Task: estimate the HSE06 result for hexagonal Zr2Ir2SnAl (space group No. 187).
Answer: average DOS within approximately ±0.2 eV of the Fermi level 0.427 states/eV per atom

Q: What does LDA give for MnSi (space group Pm-3m)?
A: The average DOS within approximately ±0.2 eV of the Fermi level is 0.923 states/eV per atom, the average Fermi velocity is 4.127 10⁵ m/s, the G_Hill is 119.3 GPa, the Young's modulus (Voigt–Reuss–Hill average) is 310.4 GPa, the C11 is 391.6 GPa and the C12 is 194.7 GPa.